DFT results

Calculations on a neutral Sn-on-Cu antisite (site 1 of 6) in NiCu11Sn4 (Pmm2) (32-atom cell) with r²SCAN yield an average nearest-neighbor outward relaxation at the defect site of 0.113 Å and a maximum host-atom displacement of 0.364 Å.
Calculations on In8Bi3P5 (C2) with PET-OMat-S (machine-learned potential) yield a volume per atom of 32.9 Å³/atom.
With r2SCAN+D3(BJ)-ATM, we obtain for the point defect S(O) (site 5 of 8) in BaHf2O5 (C2/m) (1 out of 30) (remark: doubtful: it includes the strain energy of another functional's geometry) a substitutional energy of 3.02 eV.
Calculations on the (100) surface of Ba3Sr (C2/m) (6.1 Å film) with vdW-DF (remark: doubtful: it includes the strain energy of another functional's geometry) yield a specific surface energy of 0.49 J/m².
Calculations on Sc5N4 (R-3m) with PET-OMAD-S (machine-learned potential) yield a G_VRH of 82.70 GPa, an aggregate Young's modulus Y (VRH) of 209.8 GPa, a c11 of 326.0 GPa, a c12 of 77.68 GPa, a c13 of 68.00 GPa and a c33 of 284.2 GPa.
Calculations on HfMoO4 (Cmmm) with PBEsol+DMFT yield a largest local d moment surviving at long times in the paramagnet of 1.799 Bohr magnetons and a largest instantaneous d-shell magnetic moment of 2.166 Bohr magnetons.
Calculations on Zr substituting for Nb in Nb3Rh (Pm-3n) (1 in 24) with HSE yield a DOS within ~0.4 eV of EF of 0.524 states/eV per atom.
Calculations on the point defect Sb(In) (6-fold site) in In3Se4 (R-3m) (1 out of 12) with rMS-RPBEl (remark: doubtful: it includes the strain energy of another functional's geometry) yield a substitutional energy of 0.95 eV.
Calculations on a Pb3Sn2SSe4(100) slab (I4/mmm) (4.2 Å slab) with GGA-PBEsol yield an electron affinity χ of 3.43 eV.
Calculations on the neutral point defect V(Si) (5-fold site) in Ca2Rh4AlSi3 (P-4m2) (supercell size: 40 atoms) with r²SCAN yield an average nearest-neighbor outward relaxation at the defect site of -0.003 Å and a maximum host-atom displacement of 0.082 Å.
Calculations on a VPd3Cu2(101) slab (P4/mmm) (13.2 Å slab) with r2SCAN+SOC yield a specific surface energy of 1.89 J/m².
Calculations on the neutral point defect V(Al) in Ca2LaAlN (P4/mmm) (supercell size: 30 atoms) with r²SCAN yield a DOS within ~0.4 eV of EF of 0.591 states/eV per atom.
With HSE, we obtain for Pb2CdSnSe4 (R-3m) a calculated largest eigenvalue gap in the neighborhood of the Fermi level of 0.612 eV and a calculated energy of the lowest unoccupied state relative to the highest occupied state of 0.612 eV.
With N12, we obtain for the neutral point defect V(As) (4-fold site) in La2Ir4CuAs3 (P-4m2) (40-atom host supercell, chemical potentials taken from the elemental phases) (remark: doubtful: it includes the strain energy of another functional's geometry) a formation energy of 3.82 eV.
With GGA-PBEsol, we obtain for the point defect Sb(Pt) in platinum (1 out of 27) a DOS within ~0.4 eV of EF of 1.339 states/eV per atom.
Calculations on a LiMnIrO6(11-20) slab (P312) (10.0 Å slab) with HSE yield a largest on-site spin moment of 2.699 Bohr magnetons.
With DFT-LDA, we obtain for the point defect Cl(O) in LuAlB2O6 (R-3) (1 out of 24) (remark: doubtful: it includes the strain energy of another functional's geometry) a substitutional energy of 6.99 eV.
With r²SCAN, we obtain for Zr8Cu2FeNi (P422) a calculated energy gap of 0.00 eV.
Calculations on the neutral point defect Zr(Re) in ZrReSe4 (P-1) (supercell size: 36 atoms) with optB88-vdW yield a DOS within ~0.4 eV of EF of 0.400 states/eV per atom.
Calculations on the neutral point defect V(Sb) (site 1 of 3) in Sr2MgIr3Sb4 (P-4m2) (supercell size: 30 atoms) with r²SCAN yield a DOS within ~0.4 eV of EF of 0.532 states/eV per atom.
Calculations on ruthenium dioxide (Pa-3) with MS0 yield a DOS within ~0.4 eV of EF of 0.461 states/eV per atom.
With optB88-vdW, we obtain for the neutral point defect V(S) (next to 1 Ta and 2 Zr) in Zr3TaS8 (R-3m) (24-atom host supercell, chemical potentials taken from the elemental phases) (remark: doubtful: it includes the strain energy of another functional's geometry) a formation energy of 4.09 eV.
With BLYP, we obtain for the point defect Ba(Rb) in RbKCa2Sb2 (P4mm) (1 out of 4) (remark: doubtful) a net spin magnetic moment per cell of 0.333 Bohr magnetons and a largest on-site spin moment of 0.015 Bohr magnetons.
Calculations on the (11-20) surface of MgCdTe2 (R3m) (9.2 Å film) with HSE12 yield an electron affinity χ of 3.27 eV.
Calculations on the (110) surface of Na4InBr5 (I4/m) (13.5 Å film) with GGA-PBEsol yield a specific surface energy of 0.23 J/m².
With GGA-PBEsol, we obtain for a neutral Np vacancy in NpCuPO (P4/nmm) (32-atom cell) an average nearest-neighbor outward relaxation at the defect site of 0.135 Å and a maximum host-atom displacement of 0.135 Å.
Calculations on the (100) surface of Mg2InBi (Pmmn) (13.3 Å film) with PET-OMAD-S (machine-learned potential) (remark: doubtful: the cells may differ in a second way, such as a distortion that only some of them made, so their differences needn't come from the stated change) yield a specific surface energy of 0.36 J/m².
Calculations on the (100) surface of La4InTe3 (I4/mmm) (12.8 Å film) with HSE12 yield a DOS within ~0.2 eV of EF of 0.291 states/eV per atom.
With MACE-MPA-0 (machine-learned potential), we obtain for a neutral C interstitial in ZrCr6P4 (P-6m2) (33-atom cell, from the pure elements) a formation energy of 2.46 eV.
Calculations on the point defect Cd(Gd) in M-type gadolinium tantalate (1 out of 4) with MACE-MPA-0 (machine-learned potential) yield a substitutional energy of 7.32 eV.
With DFT-LDA, we obtain for the point defect S(Br) (site 1 of 2) in Sc4BBr3Cl2 (P-1) (1 out of 9) (remark: doubtful: it includes the strain energy of another functional's geometry) a substitutional energy of 0.12 eV.
With GGA-PBEsol, we obtain for a neutral Ag vacancy in Ba2SrAg6 (P-31m) (27-atom cell, from the pure elements) a formation energy of 0.62 eV.